Relaxed structures from a DFT study of an N dangling bond (backed by two Si) near the interface of Si3N4 on Si(001)

They can include metastable forms and reference structures, such as a clean host or a free molecule. Learned potentials proposed many of the starting structures, and made any amorphous part.

A reaction's end (H19N72Si163, charge -1), relaxed in r2SCAN:
254
Lattice="11.5491 0 0 0 11.5491 0 0.5542 0.4135 28.1478" pbc="T T T"
Si 6.578 8.961 0.043
N 11.38 5.023 0.068
N 6.562 10.655 0.117
H 0.077 5.987 0.256
N 3.979 3.935 0.466
N 4.171 0.236 0.574
Si 9.769 0.411 0.821
Si 9.894 4.519 0.94
Si 9.728 8.457 0.966
Si 2.442 3.462 1.144
Si 5.623 3.791 1.118
Si 2.567 11.526 1.234
Si 2.82 7.732 1.327
Si 5.665 11.438 1.412
Si 5.218 7.847 1.549
H 7.805 3.879 1.791
Si 10.006 2.331 2.223
Si 2.104 5.674 2.347
H 7.995 4.209 2.445
Si 9.744 6.366 2.355
Si 6.017 1.94 2.549
Si 5.841 5.808 2.502
Si 9.648 10.178 2.502
Si 2.172 9.643 2.578
Si 2.278 1.806 2.711
Si 5.721 9.694 2.925
Si 8.053 2.119 3.737
Si 0.157 6.059 3.691
Si 0.217 2.13 3.802
Si 7.837 6.08 3.776
Si 0.11 9.874 3.78
Si 3.947 5.792 3.892
Si 4.174 1.936 4.039
Si 7.827 9.841 3.961
Si 3.848 9.742 4.221
Si 0.18 4.107 5.104
Si 7.927 4.074 5.107
Si 0.162 7.918 5.148
Si 0.169 0.214 5.208
Si 7.895 0.254 5.245
Si 4.044 3.932 5.289
Si 3.938 7.708 5.327
Si 7.847 7.892 5.262
Si 4.003 0.134 5.489
Si 9.823 4.059 6.512
Si 9.812 0.172 6.614
Si 2.062 4.032 6.557
Si 6.017 4.029 6.553
Si 2.013 7.849 6.622
Si 5.92 7.84 6.609
Si 9.807 7.864 6.563
Si 2.017 0.2 6.696
Si 6.006 0.179 6.691
Si 9.809 2.152 7.916
Si 9.811 5.947 7.937
Si 5.972 2.147 7.977
Si 2.035 2.156 7.985
Si 2.054 5.929 7.96
Si 5.964 5.927 7.958
Si 2.063 9.767 7.985
Si 5.962 9.754 7.985
Si 9.807 9.766 7.966
Si 4.004 2.155 9.294
Si 7.905 2.151 9.315
Si 11.683 2.152 9.35
Si 7.884 5.947 9.312
Si 11.71 5.931 9.338
Si 4.006 5.953 9.287
Si 7.879 9.739 9.345
Si 4.012 9.772 9.316
Si 11.715 9.746 9.364
Si 4.011 0.187 10.597
Si 7.886 0.185 10.604
Si 11.711 0.179 10.63
Si 3.995 4.069 10.683
Si 7.877 4.066 10.715
Si 11.712 4.062 10.744
Si 4.011 7.842 10.703
Si 7.868 7.817 10.741
Si 11.725 7.814 10.751
Si 5.945 0.224 11.922
Si 2.099 0.206 11.96
Si 5.911 4.085 12.044
Si 9.793 11.674 11.968
Si 2.108 4.08 12.099
Si 9.793 4.072 12.092
Si 2.116 7.828 12.126
Si 5.914 7.827 12.103
Si 9.793 7.782 12.11
Si 5.878 2.127 13.313
Si 9.802 2.06 13.268
Si 2.07 9.856 13.33
Si 5.972 9.871 13.276
Si 2.143 2.103 13.355
Si 9.792 9.758 13.354
Si 2.138 5.93 13.605
Si 5.878 5.912 13.562
Si 9.799 5.918 13.596
Si 7.85 2.02 14.528
Si 11.724 2.023 14.594
Si 4.043 10.021 14.572
Si 7.859 9.738 14.676
Si 11.704 9.779 14.714
Si 4.023 2.194 14.792
Si 7.807 5.845 14.922
Si 11.76 5.925 14.989
Si 4.024 5.926 15.118
Si 7.848 11.719 15.922
Si 4.119 8.222 15.975
Si 11.639 11.725 16.021
Si 4.011 0.28 16.126
Si 7.867 3.741 16.076
Si 11.719 3.79 16.097
Si 7.769 7.867 16.147
Si 11.838 7.979 16.246
Si 3.996 3.806 16.575
H 9.611 9.789 17.126
Si 9.68 0.679 17.286
Si 9.798 3.154 17.28
Si 9.74 8.302 17.307
Si 2.357 8.681 17.398
Si 6.028 11.701 17.387
Si 1.99 11.788 17.4
Si 5.907 8.531 17.466
Si 6.173 3.219 17.642
Si 1.81 3.31 17.733
N 6.073 10.134 18.181
N 2.109 10.248 18.259
N 6.281 1.551 18.45
N 1.629 1.64 18.48
N 2.771 7.435 18.548
N 5.657 7.376 18.74
H 6.384 6.668 18.806
N 9.811 4.001 18.865
N 6.654 4.338 18.938
N 1.343 4.529 18.936
H 11.587 7.182 18.902
H 6.803 10.098 18.904
N 4.023 5.101 19.429
Si 4.181 6.834 19.409
N 11.131 9.89 19.438
Si 9.926 11.155 19.403
Si 1.357 7.334 19.544
Si 9.821 8.713 19.612
Si 8.232 4.068 19.665
Si 11.337 4.25 19.755
Si 1.244 10.15 19.795
Si 0.785 1.367 20.052
N 8.747 10.075 20.116
N 10.671 0.87 20.224
Si 6.423 1.685 20.213
Si 5.375 4.303 20.186
Si 2.478 4.895 20.263
H 10.051 1.648 20.424
N 1.637 8.734 20.549
N 7.833 2.618 20.6
N 0.509 2.927 20.649
N 5.113 2.706 20.693
N 1.752 6.334 20.819
N 1.593 11.535 20.808
H 4.013 10.271 20.864
N 9.297 7.756 20.975
H 6.129 8.662 21.035
N 8.4 5.048 21.076
N 4.162 7.175 21.18
N 10.959 5.068 21.261
N 5.996 0.558 21.493
Si 2.586 7.729 21.533
H 6.53 5.791 21.606
Si 8.353 9.211 21.599
N 5.787 5.106 21.659
Si 9.601 6.149 21.681
N 6.626 9.217 21.729
N 3.101 4.373 21.806
N 3.994 10.396 21.878
Si 11.256 3.487 22.04
Si 8.307 3.587 21.986
Si 4.894 1.794 22.153
Si 4.293 5.707 22.216
Si 2.66 11.472 22.235
Si 5.708 10.571 22.292
N 3.178 1.575 22.351
N 9.791 2.774 22.366
H 11.604 8.781 22.511
Si 2.511 3.105 22.831
H 11.05 11.544 22.8
N 11.316 7.967 23.042
N 2.42 8.082 23.116
N 0.827 3.032 23.206
N 8.977 9.535 23.217
N 9.296 6.413 23.411
N 7.994 3.804 23.689
N 8.229 0.942 23.827
N 5.448 2.029 23.807
Si 9.826 8.079 23.83
N 2.106 10.837 23.808
N 10.905 11.508 23.808
Si 9.11 2.412 23.893
N 4.223 5.953 23.914
Si 1.113 7.425 23.932
N 6.061 10.822 23.995
N 1.367 5.783 24.078
Si 9.234 11.081 24.166
H 4.444 7.922 24.259
Si 2.678 9.246 24.324
Si 6.602 0.88 24.441
N 3.088 3.525 24.363
H 0.61 5.27 24.525
Si 8.393 5.319 24.48
Si 2.835 5.199 24.744
N 4.311 8.83 24.696
Si 11.985 2.74 24.834
Si 0.805 11.536 24.784
N 7.046 6.307 24.867
Si 5.502 5.648 25.022
N 10.282 2.501 25.058
Si 4.474 2.797 25.062
N 1.411 8.429 25.324
Si 5.572 9.775 25.294
N 1.302 1.484 25.527
N 10.104 8.403 25.548
N 5.227 4.146 25.771
N 8.807 10.843 25.827
N 11.943 4.087 25.88
N 9.11 4.868 25.996
N 6.599 1.01 26.178
Si 10.298 3.712 26.25
N 11.903 10.708 26.159
N 3.937 1.738 26.312
N 6.987 8.853 26.272
Si 11.671 9.029 26.266
Si 8.825 9.241 26.343
Si 6.792 7.082 26.442
N 2.816 5.335 26.479
N 4.757 10.597 26.515
N 5.212 6.518 26.576
Si 2.316 1.716 26.936
Si 8.032 0.406 27.036
Si 5.061 0.649 27.001
H 4.044 10.062 26.991
Si 1.408 4.575 27.143
Si 4.451 5.057 27.071
H 10.289 3.214 27.619
N 7.872 6.629 27.637
Si 8.47 5.018 27.656
Si 12.035 11.051 27.844
N 9.151 1.246 27.877
N 2.031 3.175 27.93
H 8.537 7.326 27.943
N 7.246 3.99 28.033
H 2.984 8.338 28.048
N 11.628 9.218 28.032
N 2.07 11.874 27.984
N 8.866 9.047 28.054

A reaction's end (H19N72Si163, charge -1), relaxed in HSE06:
254
Lattice="11.5491 0 0 0 11.5491 0 0.5542 0.4135 28.1478" pbc="T T T"
Si 6.534 8.991 0.002
N 6.87 3.576 0.056
N 11.425 5.004 0.112
N 6.528 10.679 0.069
H 0.107 5.978 0.256
N 4.037 3.947 0.48
N 4.002 11.489 0.683
Si 9.701 0.444 0.795
Si 9.932 4.549 0.977
Si 9.694 8.486 0.96
Si 2.486 3.441 1.156
Si 5.637 3.818 1.228
Si 2.436 11.42 1.291
Si 5.585 11.473 1.35
Si 2.804 7.721 1.368
Si 5.204 7.873 1.552
Si 9.943 2.357 2.22
Si 2.123 5.647 2.356
Si 9.763 6.39 2.367
Si 5.875 5.836 2.502
Si 9.608 10.199 2.502
Si 5.94 1.925 2.584
Si 2.07 9.584 2.648
Si 2.233 1.773 2.71
Si 5.72 9.738 2.901
Si 8.001 2.151 3.719
Si 0.172 6.05 3.707
Si 0.177 2.148 3.796
Si 7.864 6.049 3.769
Si 11.586 9.847 3.828
Si 3.963 5.779 3.892
Si 7.801 9.836 3.965
Si 4.107 1.932 4.071
Si 3.835 9.745 4.197
Si 0.156 4.105 5.119
Si 7.91 4.073 5.113
Si 0.14 0.221 5.207
Si 7.878 0.264 5.229
Si 0.132 7.898 5.181
Si 4.026 3.932 5.306
Si 3.941 7.714 5.309
Si 7.841 7.877 5.251
Si 3.986 0.116 5.499
Si 9.803 4.056 6.524
Si 9.788 0.179 6.613
Si 2.043 4.036 6.567
Si 6.003 4.028 6.561
Si 2.014 7.847 6.615
Si 5.915 7.834 6.602
Si 9.781 7.839 6.583
Si 1.995 0.199 6.694
Si 5.997 0.182 6.686
Si 9.795 2.149 7.926
Si 5.965 2.144 7.982
Si 2.025 2.154 7.987
Si 2.042 5.934 7.965
Si 5.953 5.927 7.963
Si 9.79 5.934 7.959
Si 2.053 9.765 7.98
Si 5.961 9.752 7.977
Si 9.79 9.764 7.961
Si 7.894 2.149 9.325
Si 3.996 2.153 9.296
Si 7.866 5.941 9.327
Si 11.7 5.931 9.345
Si 3.997 5.953 9.291
Si 7.87 9.736 9.349
Si 4.008 9.771 9.308
Si 11.675 2.151 9.353
Si 11.704 9.742 9.358
Si 4.009 0.183 10.596
Si 7.882 0.181 10.61
Si 11.708 0.174 10.629
Si 3.991 4.067 10.685
Si 7.868 4.061 10.728
Si 11.709 4.06 10.748
Si 4.007 7.843 10.703
Si 7.861 7.816 10.749
Si 11.717 7.815 10.754
Si 5.941 0.221 11.927
Si 2.098 0.203 11.959
Si 9.792 11.671 11.971
Si 2.106 4.077 12.102
Si 5.904 4.082 12.053
Si 9.791 4.072 12.097
Si 2.112 7.828 12.125
Si 5.908 7.826 12.108
Si 9.788 7.782 12.115
Si 5.878 2.123 13.32
Si 9.806 2.058 13.271
Si 2.07 9.854 13.332
Si 5.973 9.869 13.283
Si 2.145 2.1 13.356
Si 9.793 9.758 13.359
Si 2.139 5.928 13.605
Si 5.878 5.91 13.568
Si 9.8 5.917 13.6
Si 7.854 2.022 14.531
Si 11.729 2.022 14.598
Si 4.043 10.018 14.576
Si 7.861 9.739 14.683
Si 11.707 9.777 14.716
Si 4.024 2.19 14.796
Si 7.811 5.845 14.927
Si 11.763 5.923 14.991
Si 4.024 5.92 15.12
Si 7.858 11.722 15.925
Si 4.122 8.217 15.977
Si 11.649 11.724 16.023
Si 4.018 0.277 16.129
Si 7.875 3.739 16.082
Si 11.728 3.788 16.103
Si 7.778 7.869 16.153
Si 11.848 7.978 16.247
Si 4.003 3.802 16.578
H 9.629 9.805 17.116
Si 9.694 0.677 17.283
Si 9.808 3.148 17.286
Si 9.754 8.316 17.304
Si 2.364 8.679 17.404
Si 6.038 11.705 17.386
Si 2 11.786 17.403
Si 5.91 8.533 17.466
Si 6.183 3.216 17.649
Si 1.822 3.308 17.74
N 6.089 10.136 18.171
N 2.123 10.245 18.258
N 6.292 1.556 18.448
N 1.642 1.64 18.477
N 2.776 7.437 18.555
N 5.653 7.383 18.741
H 6.381 6.679 18.811
N 9.823 3.99 18.87
N 6.666 4.334 18.942
N 1.355 4.525 18.944
H 11.601 7.197 18.901
H 6.821 10.098 18.889
N 4.032 5.101 19.433
Si 4.183 6.834 19.419
N 11.158 9.882 19.425
Si 9.956 11.147 19.395
Si 1.37 7.337 19.555
Si 9.85 8.709 19.611
Si 8.243 4.062 19.671
Si 11.35 4.239 19.759
Si 1.265 10.147 19.794
Si 0.807 1.364 20.049
N 8.784 10.068 20.113
N 10.697 0.867 20.209
Si 6.43 1.696 20.209
Si 5.385 4.304 20.19
Si 2.49 4.896 20.272
H 10.079 1.637 20.435
N 7.842 2.622 20.61
N 1.651 8.734 20.561
N 5.12 2.709 20.689
N 0.533 2.922 20.656
N 1.764 6.335 20.828
N 1.613 11.532 20.801
H 4.003 10.262 20.851
N 9.326 7.752 20.974
H 6.179 8.67 20.978
N 8.418 5.046 21.079
N 4.169 7.169 21.188
N 10.976 5.063 21.261
N 5.995 0.559 21.47
Si 2.599 7.729 21.548
H 6.546 5.786 21.604
Si 8.381 9.208 21.591
N 5.8 5.108 21.658
Si 9.622 6.145 21.683
N 6.654 9.22 21.689
N 3.117 4.373 21.812
N 4.004 10.39 21.862
Si 11.285 3.49 22.046
Si 8.334 3.585 21.989
Si 4.897 1.789 22.143
Si 4.305 5.702 22.219
Si 2.674 11.468 22.229
N 3.184 1.571 22.341
Si 5.721 10.562 22.255
N 9.821 2.779 22.361
H 11.62 8.735 22.507
Si 2.536 3.101 22.84
H 11.068 11.589 22.791
N 11.332 7.933 23.052
N 2.44 8.078 23.137
N 0.853 3.046 23.221
N 9.006 9.521 23.209
N 9.301 6.405 23.411
N 8.031 3.791 23.696
N 8.277 0.916 23.752
N 5.459 2.021 23.784
Si 9.838 8.067 23.828
N 2.112 10.84 23.798
N 10.928 11.526 23.796
Si 9.146 2.388 23.881
N 4.243 5.943 23.921
Si 1.132 7.415 23.95
N 6.087 10.805 23.938
N 1.396 5.775 24.112
Si 9.265 11.069 24.147
Si 2.669 9.26 24.338
Si 6.64 0.863 24.359
N 3.123 3.505 24.375
H 4.437 7.958 24.4
Si 8.408 5.311 24.479
H 0.641 5.262 24.559
Si 12.024 2.735 24.849
Si 2.864 5.176 24.756
N 4.288 8.889 24.776
Si 0.823 11.545 24.775
N 7.065 6.294 24.886
Si 5.519 5.635 25.023
N 10.31 2.505 25.058
Si 4.51 2.765 25.087
N 1.4 8.438 25.328
Si 5.563 9.868 25.3
N 1.345 1.479 25.535
N 10.097 8.388 25.549
N 5.267 4.135 25.784
N 8.85 10.835 25.82
N 11.964 4.074 25.91
N 6.694 1.022 26.037
N 9.127 4.87 26.01
N 11.886 10.716 26.135
Si 10.32 3.707 26.25
N 6.989 8.856 26.273
Si 11.652 9.042 26.254
Si 8.821 9.237 26.343
N 3.989 1.774 26.391
Si 6.783 7.09 26.437
N 2.837 5.309 26.493
N 4.857 10.755 26.518
N 5.214 6.506 26.566
Si 8.022 0.415 26.972
Si 2.363 1.69 26.966
H 4.132 10.254 27.012
Si 4.466 5.042 27.072
Si 5.232 0.804 27.154
Si 1.438 4.549 27.173
H 10.265 3.241 27.635
Si 8.599 5.101 27.678
N 7.82 6.607 27.674
Si 11.969 11.077 27.815
N 9.061 1.316 27.877
N 2.066 3.164 27.961
N 11.578 9.255 28.016
N 1.98 11.877 28.014
H 6.066 1.768 28.065
H 7.695 3.01 28.086
H 8.395 7.348 28.061
H 2.962 8.33 28.094
N 8.825 9.034 28.058

A reaction's end (H19N72Si163, charge -1), relaxed in HSE06:
254
Lattice="11.5491 0 0 0 11.5491 0 0.5542 0.4135 28.1478" pbc="T T T"
N 6.787 3.682 0.017
Si 6.559 8.972 0.016
N 11.426 5.003 0.121
N 6.523 10.665 0.096
H 0.118 5.971 0.288
N 4.015 4.013 0.512
N 4.116 0.095 0.593
Si 9.737 0.429 0.809
Si 9.906 4.545 0.951
Si 9.718 8.487 0.959
Si 2.481 3.474 1.158
Si 5.669 3.878 1.199
Si 2.521 11.488 1.249
Si 2.829 7.725 1.365
Si 5.631 11.419 1.417
Si 5.228 7.853 1.558
Si 9.949 2.368 2.207
Si 2.118 5.667 2.37
Si 9.758 6.385 2.356
Si 5.973 1.956 2.542
Si 9.645 10.199 2.504
Si 5.872 5.84 2.551
Si 2.147 9.628 2.609
Si 2.264 1.8 2.705
Si 5.728 9.692 2.938
Si 8.015 2.16 3.708
Si 0.165 6.066 3.703
Si 0.189 2.15 3.78
Si 7.874 6.066 3.781
Si 0.093 9.874 3.8
Si 3.955 5.801 3.913
Si 7.831 9.848 3.967
Si 4.15 1.938 4.051
Si 3.845 9.752 4.226
Si 0.173 4.111 5.106
Si 7.923 4.079 5.108
Si 0.159 0.233 5.2
Si 7.889 0.281 5.223
Si 0.156 7.921 5.164
Si 4.04 3.935 5.301
Si 3.939 7.721 5.335
Si 7.856 7.891 5.258
Si 3.998 0.139 5.5
Si 9.819 4.061 6.515
Si 9.802 0.187 6.605
Si 2.055 4.039 6.561
Si 6.016 4.036 6.558
Si 5.926 7.846 6.608
Si 2.013 7.858 6.629
Si 9.803 7.864 6.575
Si 2.006 0.21 6.695
Si 6.01 0.192 6.686
Si 9.806 2.157 7.921
Si 9.806 5.947 7.944
Si 2.032 2.164 7.989
Si 5.974 2.154 7.98
Si 2.05 5.936 7.964
Si 5.963 5.934 7.961
Si 2.058 9.778 7.986
Si 5.968 9.764 7.98
Si 9.801 9.778 7.962
Si 4.004 2.161 9.295
Si 7.904 2.157 9.321
Si 11.707 5.936 9.342
Si 4.005 5.96 9.289
Si 7.881 5.951 9.318
Si 7.879 9.746 9.348
Si 4.014 9.78 9.31
Si 11.681 2.158 9.354
Si 11.709 9.754 9.364
Si 4.013 0.192 10.597
Si 7.887 0.191 10.608
Si 11.711 0.185 10.633
Si 3.996 4.075 10.684
Si 7.876 4.071 10.721
Si 11.712 4.066 10.748
Si 4.011 7.85 10.701
Si 7.867 7.823 10.745
Si 11.722 7.822 10.752
Si 5.945 0.228 11.926
Si 2.102 0.21 11.96
Si 5.911 4.089 12.048
Si 9.793 11.679 11.973
Si 2.109 4.083 12.1
Si 9.794 4.077 12.097
Si 2.116 7.834 12.124
Si 5.913 7.831 12.105
Si 9.792 7.787 12.113
Si 5.88 2.13 13.318
Si 9.805 2.065 13.272
Si 2.072 9.86 13.331
Si 5.974 9.874 13.28
Si 2.145 2.107 13.356
Si 9.792 9.763 13.358
Si 2.14 5.933 13.604
Si 5.88 5.915 13.566
Si 9.8 5.922 13.6
Si 7.853 2.026 14.532
Si 11.728 2.027 14.596
Si 4.044 10.023 14.574
Si 7.86 9.743 14.682
Si 11.707 9.782 14.714
Si 4.024 2.195 14.794
Si 7.81 5.849 14.927
Si 11.762 5.927 14.991
Si 4.024 5.923 15.119
Si 7.852 11.726 15.925
Si 4.12 8.22 15.974
Si 11.646 11.728 16.02
Si 4.015 0.28 16.128
Si 7.869 3.742 16.083
Si 11.722 3.792 16.102
Si 7.774 7.873 16.152
Si 11.844 7.983 16.245
Si 3.998 3.804 16.577
H 9.624 9.809 17.117
Si 9.69 0.68 17.282
Si 9.802 3.151 17.286
Si 9.749 8.319 17.303
Si 2.36 8.682 17.399
Si 6.033 11.706 17.388
Si 1.994 11.788 17.402
Si 5.905 8.533 17.466
Si 6.175 3.216 17.65
Si 1.813 3.307 17.738
N 6.084 10.136 18.172
N 2.117 10.248 18.256
N 1.634 1.64 18.479
N 6.282 1.555 18.453
N 2.772 7.433 18.545
N 5.646 7.381 18.738
H 6.379 6.683 18.818
N 9.814 3.991 18.871
N 6.656 4.334 18.943
N 1.345 4.52 18.944
H 11.592 7.192 18.885
H 6.817 10.099 18.888
N 4.023 5.096 19.431
Si 4.175 6.83 19.414
N 11.148 9.885 19.425
Si 9.946 11.149 19.393
Si 1.361 7.332 19.539
Si 9.84 8.712 19.611
Si 8.235 4.064 19.671
Si 11.34 4.239 19.762
Si 1.257 10.148 19.79
Si 0.797 1.364 20.049
N 8.773 10.071 20.111
N 10.687 0.866 20.211
Si 6.421 1.697 20.215
Si 5.377 4.303 20.191
Si 2.48 4.893 20.269
H 10.069 1.636 20.437
N 1.642 8.729 20.546
N 7.832 2.624 20.61
N 5.111 2.708 20.699
N 0.519 2.921 20.659
N 1.75 6.331 20.815
N 1.606 11.533 20.802
H 4 10.269 20.856
N 9.314 7.756 20.974
H 6.159 8.671 21
N 8.407 5.048 21.079
N 4.157 7.165 21.183
N 10.962 5.06 21.265
N 5.994 0.565 21.487
Si 2.583 7.72 21.533
H 6.536 5.783 21.609
Si 8.371 9.212 21.591
N 5.788 5.107 21.658
Si 9.61 6.148 21.685
N 6.644 9.227 21.7
N 3.102 4.373 21.812
N 3.998 10.399 21.866
Si 11.264 3.485 22.048
Si 8.319 3.589 21.991
Si 4.892 1.793 22.155
Si 4.293 5.699 22.219
Si 2.666 11.473 22.231
Si 5.712 10.569 22.267
N 3.178 1.576 22.353
N 9.8 2.77 22.366
H 11.616 8.746 22.504
Si 2.516 3.106 22.842
H 11.055 11.571 22.798
N 11.323 7.944 23.047
N 2.418 8.074 23.117
N 0.834 3.048 23.222
N 8.994 9.534 23.208
N 9.294 6.415 23.411
N 8.013 3.803 23.693
N 8.241 0.937 23.816
N 5.451 2.022 23.806
Si 9.832 8.076 23.825
N 2.106 10.839 23.799
N 10.911 11.525 23.803
Si 9.122 2.408 23.895
N 4.234 5.936 23.92
Si 1.12 7.417 23.945
N 6.069 10.805 23.962
N 1.381 5.779 24.115
H 4.441 7.922 24.245
Si 9.246 11.08 24.156
Si 2.677 9.25 24.315
Si 6.607 0.857 24.408
N 3.099 3.514 24.378
Si 8.404 5.317 24.486
H 0.629 5.269 24.573
N 4.311 8.83 24.679
Si 2.852 5.188 24.762
Si 0.811 11.545 24.777
Si 11.995 2.748 24.851
N 7.05 6.294 24.866
Si 5.509 5.633 25.031
N 10.29 2.517 25.062
Si 4.483 2.777 25.079
N 1.411 8.442 25.321
Si 5.575 9.778 25.271
N 1.312 1.487 25.533
N 10.107 8.405 25.543
N 5.233 4.134 25.797
N 8.82 10.837 25.814
N 11.948 4.08 25.918
N 9.118 4.879 26.005
N 6.603 0.947 26.128
N 11.896 10.718 26.147
N 3.946 1.707 26.32
Si 10.295 3.714 26.267
N 6.987 8.863 26.259
Si 11.666 9.043 26.256
Si 8.827 9.243 26.335
Si 6.803 7.09 26.424
N 2.831 5.334 26.496
N 4.753 10.582 26.492
N 5.228 6.517 26.57
Si 2.33 1.706 26.946
Si 5.08 0.618 27.016
H 4.05 10.04 26.971
Si 8.023 11.936 27.011
Si 4.465 5.069 27.093
Si 1.432 4.564 27.169
H 10.248 3.213 27.639
N 7.909 6.685 27.605
Si 8.533 5.093 27.683
H 6.302 2.583 27.764
Si 12.006 11.066 27.832
N 9.117 1.241 27.866
N 2.083 3.173 27.942
H 8.533 7.407 27.932
H 5.651 2.296 28.034
N 11.611 9.243 28.02
N 2.033 11.877 27.996
H 2.991 8.33 28.087
N 8.855 9.083 28.051
